First-principles data

With HSE06 on r2SCAN geometries, we obtain for an In atom (bonded to 5 O and 1 H; to 6 O without the defect; 1.90 Å from the defect) at interstitial H (charge -1; as H on metal; nearest metals Ga at 1.7 Å, In at 1.9 Å, Zn at 2.2 Å, Ga at 3.0 Å and In at 3.4 Å) in amorphous In-Ga-Zn oxide (In:Ga:Zn = 3:1:2) (remark: such values missed their lab check, which had only other elements; a learned potential made the glass; the structure isn't a minimum in HSE06; usually not the lowest form at this charge) a quadrupole coupling constant C_Q of ¹¹⁵In of 164 MHz.
With r2SCAN, we obtain for an In atom (bonded to 6 O; 2.63 Å from the defect) at interstitial H (charge -1; as a hydroxyl; nearest metals In at 2.6 Å, In at 2.7 Å, In at 2.7 Å, In at 2.8 Å and In at 2.9 Å) in amorphous In-Ga-Zn oxide (In:Ga:Zn = 10:1:1) (remark: such values missed their lab check, which had only other elements; a learned potential made the glass; it may ionize in a larger cell; metals trap two of the electrons, and in HSE06 such forms are almost never as stable as charge +1) a quadrupole coupling constant C_Q of ¹¹⁵In of 77 MHz and an electric field gradient asymmetry parameter of 0.66.
Calculations on an In atom (bonded to 6 O at 2.04 to 2.34 Å) in amorphous In2O3 (defect-free, quenched sample 3) with r2SCAN with semicore states (remark: such values missed their lab check, which had only other elements; a learned potential made the glass) yield a quadrupole coupling constant C_Q of ¹¹⁵In of -248 MHz.
Calculations on an In atom (bonded to 6 O; 2.58 Å from the defect) at interstitial H (charge -1; as a hydroxyl; nearest metals In at 2.6 Å, In at 2.7 Å, In at 2.8 Å, In at 2.9 Å and In at 2.9 Å) in amorphous In-Zn oxide (In:Zn = 5:1) with LAK on r2SCAN geometries (remark: such values missed their lab check, which had only other elements; a learned potential made the glass; it may ionize in a larger cell; metals trap two of the electrons, and in HSE06 such forms are almost never as stable as charge +1; includes a lasting rearrangement of the glass) yield a quadrupole coupling constant C_Q of ¹¹⁵In of -158 MHz.
Calculations on an In atom (bonded to 5 O; 3.66 Å from the defect) at an O vacancy holding one H (charge +1; as H on metal; the missing O was bonded to 1 In, 2 Ga and 1 Zn; nearest metals Ga at 1.8 Å, Zn at 2.1 Å, In at 2.3 Å, Ga at 2.3 Å and Ga at 3.4 Å) in InGaZnO4 in the amorphous phase with LAK on r2SCAN geometries (remark: such values missed their lab check, which had only other elements; a learned potential made the glass) yield a quadrupole coupling constant C_Q of ¹¹⁵In of -154 MHz.
Calculations on an In atom (bonded to 6 O; to 5 O without the defect; 3.78 Å from the defect) at an O vacancy (charge +2; the missing O was bonded to 2 In, 1 Ga and 1 Zn; nearest metals Zn at 2.1 Å, In at 2.4 Å, Ga at 2.5 Å, In at 2.7 Å and Zn at 3.3 Å) in amorphous indium gallium zinc oxide with an atomic ratio of In:Ga:Zn = 3:1:1 with LAK on r2SCAN geometries (remark: such values missed their lab check, which had only other elements; a learned potential made the glass; includes a lasting rearrangement of the glass) yield a quadrupole coupling constant C_Q of ¹¹⁵In of 99 MHz.
With HSE06 on r2SCAN geometries, we obtain for an In atom (bonded to 5 O; 3.56 Å from the defect) at an O vacancy holding one H (charge -1; as H on metal; the missing O was bonded to 3 In and 1 Ga; nearest metals In at 2.0 Å, Ga at 2.1 Å, In at 2.5 Å, In at 3.3 Å and In at 3.6 Å) in amorphous In-Ga-O with In:Ga = 3:1 (remark: such values missed their lab check, which had only other elements; a learned potential made the glass; it may ionize in a larger cell; metals trap two of the electrons, and in HSE06 such forms are almost never as stable as charge +1; includes a lasting rearrangement of the glass) a quadrupole coupling constant C_Q of ¹¹⁵In of 289 MHz.
Calculations on an In atom (bonded to 5 O and 1 H; to 6 O without the defect; 2.29 Å from the defect) at an O vacancy holding one H (charge -1; as H on metal; the missing O was bonded to 3 In and 1 Ga; nearest metals Ga at 2.0 Å, In at 2.3 Å, In at 2.3 Å, In at 2.8 Å and Zn at 3.5 Å) in amorphous In-Ga-Zn oxide (In:Ga:Zn = 3:2:1) with r2SCAN (remark: such values missed their lab check, which had only other elements; a learned potential made the glass; it may ionize in a larger cell; metals trap two of the electrons, and in HSE06 such forms are almost never as stable as charge +1; includes a lasting rearrangement of the glass) yield a quadrupole coupling constant C_Q of ¹¹⁵In of 190 MHz and an electric field gradient asymmetry parameter of 0.80.
Calculations on an In atom (neighbours O at 2.11, 2.14, 2.21, 2.25 and 2.27 Å; H at 2.00 Å; nearest metal Ga at 3.19 Å; 2.0 Å from the defect) at interstitial H (charge -1; as H on metal; nearest metals In at 2.0 Å, In at 2.1 Å, In at 2.3 Å, Zn at 2.8 Å and Ga at 3.4 Å) in amorphous indium gallium zinc oxide with an atomic ratio of In:Ga:Zn = 5:1:3 with HSE06 on r2SCAN geometries (remark: such values missed their lab check, which had only other elements; a learned potential made the glass; usually not the lowest form at this charge) yield a quadrupole coupling constant C_Q of ¹¹⁵In of 192 MHz and an electric field gradient asymmetry parameter of 0.44.
With r2SCAN, we obtain for an In atom (bonded to 5 O at 2.07 to 2.25 Å) in amorphous indium gallium zinc oxide with an atomic ratio of In:Ga:Zn = 2:1:1 (defect-free, melt-quenched sample 4) (remark: such values missed their lab check, which had only other elements; a learned potential made the glass) a quadrupole coupling constant C_Q of ¹¹⁵In of -128 MHz and an electric field gradient asymmetry parameter of 0.59.
With HSE06 on r2SCAN geometries, we obtain for an In atom (bonded to 7 O at 2.13 to 2.40 Å) in amorphous In-Ga-Zn oxide (In:Ga:Zn = 2:1:2) (defect-free, quenched sample 1) (remark: such values missed their lab check, which had only other elements; a learned potential made the glass) a quadrupole coupling constant C_Q of ¹¹⁵In of -208 MHz.
Calculations on an In atom (bonded to 6 O at 2.12 to 2.28 Å) (the higher in coupling of 2 such) in amorphous In-Ga-O with In:Ga = 2:1 (defect-free, melt-quenched sample 1) with LAK on r2SCAN geometries (remark: such values missed their lab check, which had only other elements; a learned potential made the glass) yield a quadrupole coupling constant C_Q of ¹¹⁵In of 137 MHz.
With r2SCAN, we obtain for an In atom (bonded to 5 O; 3.64 Å from the defect) at interstitial H (charge -1; as H on metal; nearest metals In at 1.8 Å, Zn at 2.3 Å, In at 2.8 Å, Zn at 3.0 Å and Zn at 3.1 Å) in amorphous indium gallium zinc oxide with an atomic ratio of In:Ga:Zn = 4:2:3 (remark: such values missed their lab check, which had only other elements; a learned potential made the glass; usually not the lowest form at this charge) a quadrupole coupling constant C_Q of ¹¹⁵In of 308 MHz and an electric field gradient asymmetry parameter of 0.71.
With HSE06 on r2SCAN geometries, we obtain for an In atom (bonded to 4 O and 1 H; to 5 O without the defect; 2.28 Å from the defect) at an O vacancy holding one H (charge +1; as H on metal; the missing O was bonded to 2 In and 2 Zn; nearest metals Zn at 2.0 Å, In at 2.2 Å, Zn at 2.2 Å, In at 2.3 Å and Ga at 3.7 Å) in amorphous indium gallium zinc oxide with an atomic ratio of In:Ga:Zn = 5:1:6 (remark: such values missed their lab check, which had only other elements; a learned potential made the glass) a quadrupole coupling constant C_Q of ¹¹⁵In of 255 MHz.
With LAK on r2SCAN geometries, we obtain for an In atom (bonded to 6 O; 3.99 Å from the defect) at interstitial H (charge -1; as H on metal; nearest metals Ga at 1.6 Å, Ga at 2.5 Å, Ga at 2.5 Å, In at 2.9 Å and Ga at 3.2 Å) in amorphous In-Ga-O with In:Ga = 1:1 (remark: such values missed their lab check, which had only other elements; a learned potential made the glass; usually not the lowest form at this charge) a quadrupole coupling constant C_Q of ¹¹⁵In of 207 MHz.
With HSE06 on r2SCAN geometries, we obtain for an In atom (bonded to 5 O; 3.63 Å from the defect) at interstitial H (charge -1; as a hydroxyl; nearest metals Zn at 2.0 Å, Zn at 2.2 Å, Zn at 2.6 Å, In at 2.6 Å and Zn at 2.7 Å) in amorphous In-Zn-O with In:Zn = 1:3 (remark: such values missed their lab check, which had only other elements; a learned potential made the glass; it may ionize in a larger cell; metals trap two of the electrons, and in HSE06 such forms are almost never as stable as charge +1) a quadrupole coupling constant C_Q of ¹¹⁵In of 253 MHz.
With r2SCAN, we obtain for an In atom (bonded to 6 O; 3.92 Å from the defect) at an O vacancy holding one H (charge -1; as H on metal; the missing O was bonded to 1 In and 3 Zn; nearest metals Zn at 1.6 Å, Zn at 1.8 Å, In at 2.0 Å, Zn at 2.1 Å and Zn at 3.5 Å) in amorphous In-Ga-Zn oxide (In:Ga:Zn = 1:1:4) (remark: such values missed their lab check, which had only other elements; a learned potential made the glass; it may ionize in a larger cell; metals trap two of the electrons, and in HSE06 such forms are almost never as stable as charge +1) a quadrupole coupling constant C_Q of ¹¹⁵In of 90 MHz and an electric field gradient asymmetry parameter of 0.15.
Calculations on an In atom (bonded to 5 O; 2.98 Å from the defect) at interstitial H (charge -1; as H on metal; nearest metals Ga at 1.5 Å, Ga at 2.5 Å, In at 2.6 Å, In at 3.0 Å and In at 3.1 Å) in amorphous In-Ga-Zn oxide (In:Ga:Zn = 2:2:1) with LAK on r2SCAN geometries (remark: such values missed their lab check, which had only other elements; a learned potential made the glass; usually not the lowest form at this charge; includes a lasting rearrangement of the glass; the sign means little, as η is near 1) yield a quadrupole coupling constant C_Q of ¹¹⁵In of -261 MHz.
Calculations on an In atom (with a share of the trapped electrons; neighbours O at 2.13, 2.14, 2.15, 2.24 and 2.49 Å; nearest metal Ga at 2.92 Å; 2.0 Å from the defect) at an O vacancy (charge 0; the missing O was bonded to 2 In and 2 Ga; nearest metals In at 2.0 Å, In at 2.0 Å, Ga at 2.1 Å, Ga at 2.5 Å and Ga at 3.1 Å) in amorphous In-Ga-O with In:Ga = 1:5 with LAK on r2SCAN geometries (remark: such values missed their lab check, which had only other elements; a learned potential made the glass) yield a quadrupole coupling constant C_Q of ¹¹⁵In of 228 MHz and an electric field gradient asymmetry parameter of 0.33.
Calculations on an In atom (bonded to 6 O; 3.62 Å from the defect) at interstitial H (charge -1; as H on metal; nearest metals In at 1.8 Å, In at 2.0 Å, In at 2.9 Å, Zn at 3.0 Å and Zn at 3.0 Å) in amorphous indium gallium zinc oxide with an atomic ratio of In:Ga:Zn = 1:1:2 with r2SCAN (remark: such values missed their lab check, which had only other elements; a learned potential made the glass; usually not the lowest form at this charge; includes a lasting rearrangement of the glass; the sign means little, as η is near 1) yield a quadrupole coupling constant C_Q of ¹¹⁵In of -367 MHz and an electric field gradient asymmetry parameter of 0.90.
Calculations on an In atom (bonded to 6 O at 2.10 to 2.40 Å) in amorphous indium gallium zinc oxide with an atomic ratio of In:Ga:Zn = 1:3:2 (defect-free, melt-quenched sample 3) with LAK on r2SCAN geometries (remark: such values missed their lab check, which had only other elements; a learned potential made the glass) yield a quadrupole coupling constant C_Q of ¹¹⁵In of -175 MHz.
Calculations on an In atom (bonded to 6 O; 3.90 Å from the defect) at interstitial H (charge -1; as H on metal; nearest metals In at 1.8 Å, In at 2.1 Å, Ga at 2.9 Å, In at 3.0 Å and Ga at 3.4 Å) in amorphous In-Ga-Zn oxide (In:Ga:Zn = 2:3:1) with r2SCAN (remark: such values missed their lab check, which had only other elements; a learned potential made the glass; usually not the lowest form at this charge; the sign means little, as η is near 1) yield a quadrupole coupling constant C_Q of ¹¹⁵In of -231 MHz and an electric field gradient asymmetry parameter of 0.98.
Calculations on an In atom (bonded to 5 O at 2.10 to 2.29 Å) in amorphous indium gallium zinc oxide with an atomic ratio of In:Ga:Zn = 4:1:1 (defect-free, melt-quenched sample 4) with r2SCAN with semicore states (remark: such values missed their lab check, which had only other elements; a learned potential made the glass) yield a quadrupole coupling constant C_Q of ¹¹⁵In of 262 MHz.
With LAK on r2SCAN geometries, we obtain for an In atom (bonded to 6 O; 3.88 Å from the defect) at interstitial H (charge -1; as H on metal; nearest metals In at 2.0 Å, In at 2.0 Å, Zn at 2.8 Å, In at 2.9 Å and In at 3.8 Å) in amorphous In-Zn-O with In:Zn = 1:1 (remark: such values missed their lab check, which had only other elements; a learned potential made the glass; usually not the lowest form at this charge) a quadrupole coupling constant C_Q of ¹¹⁵In of -176 MHz.